r2SCAN+SOC run on Y2Cu2GeSn (space group P3m1), point defect Vac_Sn⁰, 24 atoms/cell finished: N(E) within ~0.4 eV of EF = 0.350 states/eV per atom
MACE-MPA-0+D3(BJ) (machine-learned potential) run on Ba2HgO2Br2(0 1 0) surface (space group C2/m), 8.5 Å thick finished: E_surf = 0.58 J m⁻²
HISS+SOC run on Cs2SnCl3Br(1 0 0) surface (space group I4mm), 8.2 Å thick finished: calculated bandgap = 3.05 eV
HISS run on D019 Ti3Sn (space group P63/mmc) finished: N(E) within ~0.2 eV of EF = 0.773 states/eV per atom
HSE06 run on ScPt12Sn3 (space group P4/mmm), point defect Sc_Sn⁰ (site 1 of 2), 32-atom supercell, elemental reference states (remark: doubtful: it includes the strain energy of another functional's geometry) finished: E_form = -2.66 eV
HSE06 run on Cs5CuO2Te (space group P4/mmm), Hg substituting for Cu, 1 in 4 finished: calculated widest DOS gap near the Fermi level EF = 1.337 eV, total spin moment ms of the cell = 1 μ_B, maximum atom-resolved spin moment = 0.040 μ_B
r2SCAN+SOC run on Hf2TaMoSi2 (space group Pmc21) finished: N(E) within ~0.4 eV of EF = 0.273 states/eV per atom
BLYP run on MgV2Ir3(1 0 1) surface (space group P4/mmm), 8.2 Å thick (remark: doubtful: it includes the strain energy of another functional's geometry) finished: E_surf = 1.95 J m⁻²
r²SCAN run on Au3Cu5 (space group Cmmm), point defect Cu_Au⁰ (next to 4 Au and 8 Cu), 32 atoms/cell finished: N(E) within ~0.4 eV of EF = 0.271 states/eV per atom
HSE12 run on Mg4NbRh5(1 1 0) surface (space group P4/mmm), 8.8 Å thick finished: N(E) within ~0.2 eV of EF = 0.315 states/eV per atom
optB88-vdW run on Hf3Te2 (space group I4/mmm), point defect Ir_Hf (10-fold site), 1 out of 15 finished: N(E) within ~0.4 eV of EF = 0.561 states/eV per atom
SOGGA run on Ir16NiPt (space group C2/m) (remark: doubtful: it includes the strain energy of another functional's geometry) finished: mixing energy relative to Ir8Pt and Ir8Ni in the I4/mmm structure = 0.363 meV/atom
PBEsol run on AgInTe2 (space group I-42d), point defect Fe_Ag, 1 out of 8 finished: total spin moment ms of the cell = 3.074 μ_B, maximum atom-resolved spin moment = 2.716 μ_B
SevenNet-l3i5 (machine-learned potential) run on CaTlSbCl6 (space group P312) (remark: without LO-TO splitting) finished: top zone-centre optical mode = 231 cm⁻¹
r2SCAN+SOC run on β-W-type Nb3In finished: N(E) within ~0.4 eV of EF = 1.252 states/eV per atom
r²SCAN run on TaRuGe (space group P-6m2) finished: unit cell dimension a = 4.270 Å, c = 2.905 Å, density = 12.84 g/cm³, mean nearest-neighbour distance = 2.597 Å, separation of the closest pair of atoms = 2.465 Å
r2SCAN+D3(BJ)-ATM run on Ga7BAs4Sb4 (space group Amm2) finished: calculated widest DOS gap near the Fermi level EF = 0.418 eV, calculated gap between the highest occupied and lowest unoccupied levels = 0.418 eV
HSE06 run on AuSn2Sb(11-20) surface (space group R-3m), 4.2 Å thick (remark: doubtful) finished: electron work function = 4.63 eV
r²SCAN run on La2AgIn3(11-20) surface (space group P3m1), 7.3 Å thick finished: mean nearest-neighbour distance = 3.038 Å, vertical distance between the film's topmost and bottommost nuclei = 5.406 Å, separation of the closest pair of atoms = 2.810 Å
r2SCAN+rVV10 run on PdSnSe4 (space group P2/m) (remark: doubtful: it includes the strain energy of another functional's geometry) finished: ΔHf = -0.39 eV atom⁻¹
r2SCAN+SOC run on SrRh2SiGe (space group Cmme), point defect Al_Si, 1 out of 6 (remark: doubtful: it includes the strain energy of another functional's geometry) finished: ΔE_sub = 0.29 eV
PBEsol+DMFT run on MoBiO4 (space group Pnc2) finished: largest screened d-shell local moment in the paramagnetic phase = 0.799 μ_B, largest instantaneous d-shell magnetic moment = 1.651 μ_B
r²SCAN run on Ba2CaPd3Bi4 (space group P-4m2), point defect Vac_Ba⁰, 30-atom supercell, elemental reference states finished: E_form = 3.84 eV
r²SCAN run on Sc2InAlN4 (space group P4/mmm), (110) surface, 11.1 Å film finished: E_surf = 1.01 J m⁻²
HSE06 run on KTlO(0 1 0) surface (space group C2/m), 7.2 Å thick finished: E_surf = 0.23 J m⁻²
PBEsol run on BaAg2VS4(0 1 0) surface (space group I222), 3.5 Å thick finished: maximum atom-resolved spin moment = 0.887 μ_B
rVV10 run on ScBi4SbTe9 (space group Cm) finished: harmonic mean of the directional hole effective masses = 1.004 m_e
PBEsol run on In2Ga3BAs6 (space group Pmm2), neutral As vacancy (site 2 of 6), 24-atom cell, from the pure elements finished: E_form = 2.01 eV
HSE06 run on BaHAt (space group P4/nmm), neutral Ba interstitial, 24-atom cell finished: calculated widest DOS gap near the Fermi level EF = 2.746 eV, calculated gap between the highest occupied and lowest unoccupied levels = 0.000 eV, total spin moment ms of the cell = 2 μ_B, maximum atom-resolved spin moment = 0.146 μ_B
r2SCAN+SOC run on MoAl (space group P4/nmm), (100) surface, 8.0 Å film finished: E_surf = 2.73 J m⁻²
LDA run on Na9Li6Mg (space group R3m), closely spaced impurity pair finished: N(E) within ~0.4 eV of EF = 0.475 states/eV per atom
EAM (force field) run on W5Ag3(0 1 0) surface (space group Immm), 11.3 Å thick finished: E_surf = 1.55 J m⁻²